[PBEsol] tetragonal NiCu2Si(100) slab (space group I-4m2, tetragonal), 9.0 Å thick film: surface energy = 1.9 J/m^2
[CHGNet 0.3.0 (machine-learned potential)] powellite (calcium molybdate), (001) surface, 8.5 Å thick film: surface energy = 0.3 J/m^2
[PBEsol] hexagonal La2AuZnSi2(11-20) slab (space group P-6m2, hexagonal), 8.5 Å thick film: surface energy = 1.3 J/m^2
[r2SCAN] Ti2MoCu (space group P4/mmm), (110) surface, 8.9 Å film: surface energy = 2.2 J/m^2
[HSE12s] NbMo3 (space group Fm-3m), (110) surface, 6.7 Å film (remark: doubtful: it includes the strain energy of another functional's geometry): surface energy = 3.3 J/m^2
[HSE06] orthorhombic Mg3Pd3Ga2(001) slab (space group Cmcm, orthorhombic), 13.1 Å thick film (remark: doubtful: it includes the strain energy of another functional's geometry): surface energy = 1.0 J/m^2
[PET-OMat-S (machine-learned potential)] monoclinic RuNiGeSi(100) slab (space group P21, monoclinic), 9.3 Å thick film: surface energy = 1.8 J/m^2
[LDA] monoclinic FePdSb4(010) slab (space group P21/c, monoclinic), 12.7 Å thick film (remark: doubtful: it includes the strain energy of another functional's geometry): surface energy = 0.8 J/m^2
[r2SCAN] TaRuO4 (space group I41md), (100) surface, 10.2 Å film: surface energy = 1.3 J/m^2
[PBEsol] monoclinic Ga2AlB2P5(010) slab (space group Cm, monoclinic), 7.1 Å thick film: surface energy = 1.0 J/m^2
[PBEsol] trigonal CoNiCuAl2(11-20) slab (space group P3m1, trigonal), 3.9 Å thick film: surface energy = 1.8 J/m^2
[MACE-MPA-0 (machine-learned potential)] orthorhombic Mg8AuAl2(001) slab (space group Immm, orthorhombic), 21.4 Å thick film: surface energy = 0.7 J/m^2
[HSE06] MnCu4S5 (space group I-4), (100) surface, 8.1 Å film (remark: doubtful: it includes the strain energy of another functional's geometry): surface energy = 0.6 J/m^2
[MACE-MPA-0 (machine-learned potential)] hexagonal MgCdZnSe3(10-10) slab (space group P63mc, hexagonal), 7.2 Å thick film: surface energy = 0.3 J/m^2
[SevenNet-l3i5+D3(BJ) (machine-learned potential)] cubic Ca6Sn2O(111) slab (space group Fm-3m, cubic), 5.6 Å thick film: surface energy = 0.7 J/m^2
[BEEF-vdW] Y6CSe3S2 (space group C2/m), (010) surface, 5.8 Å film (remark: doubtful: it includes the strain energy of another functional's geometry): surface energy = 0.9 J/m^2
[PET-MAD-S 1.6 (machine-learned potential)] hexagonal SrLaIn(11-20) slab (space group P63/mmc, hexagonal), 11.2 Å thick film: surface energy = 0.8 J/m^2
[PET-OMAD-S (machine-learned potential)] CaAuSb (space group P63mc), (10-10) surface, 8.1 Å film: surface energy = 0.9 J/m^2
[HSE03] cubic BaSrIn(110) slab (space group F-43m, cubic), 5.8 Å thick film (remark: doubtful: it includes the strain energy of another functional's geometry): surface energy = 0.4 J/m^2
[PBEsol] Y2Ag2Sn (space group P4/mbm), (100) surface, 15.2 Å film: surface energy = 1.2 J/m^2
[r2SCAN] Lu2TiO5 (space group Cmcm), (001) surface, 5.1 Å film: surface energy = 1.6 J/m^2
[EAM (force field)] tetragonal MoCo3Al2(110) slab (space group P4/mmm, tetragonal), 9.7 Å thick film: surface energy = 1.7 J/m^2
[LDA] ZrCo2Al (space group Fm-3m), (110) surface, 6.4 Å film (remark: doubtful: it includes the strain energy of another functional's geometry): surface energy = 2.2 J/m^2
[r2SCAN] Tl2GeF6 (space group P-3m1), (11-20) surface, 5.8 Å film: surface energy = 0.2 J/m^2
[PBEsol] tetragonal MoCoNi2Si5(100) slab (space group I-4m2, tetragonal), 3.8 Å thick film: surface energy = 1.8 J/m^2
[r2SCAN] LaHf2Ir2 (space group I4/mmm), (100) surface, 6.7 Å film: surface energy = 1.8 J/m^2
[MS0] TiVAs (space group P4/nmm), (100) surface, 8.9 Å film (remark: doubtful: it includes the strain energy of another functional's geometry): surface energy = 2.1 J/m^2
[r2SCAN] hexagonal Hf6GaP2(10-10) slab (space group P-62m, hexagonal), 18.5 Å thick film: surface energy = 1.9 J/m^2
[r2SCAN+SOC] hexagonal SrGa5(10-10) slab (space group P6/mmm, hexagonal), 11.8 Å thick film (remark: doubtful: it includes the strain energy of another functional's geometry): surface energy = 0.7 J/m^2
[SOGGA] tetragonal PtNi3(100) slab (space group I4/mmm, tetragonal), 9.0 Å thick film (remark: doubtful: it includes the strain energy of another functional's geometry): surface energy = 2.7 J/m^2
[r2SCAN+SOC] monoclinic Cd5SSeTe3(010) slab (space group Cm, monoclinic), 6.7 Å thick film (remark: doubtful: it includes the strain energy of another functional's geometry): surface energy = 0.3 J/m^2
[PET-OMAD-S (machine-learned potential)] LiAlH4 (space group I41/a), (001) surface, 5.2 Å film: surface energy = 0.2 J/m^2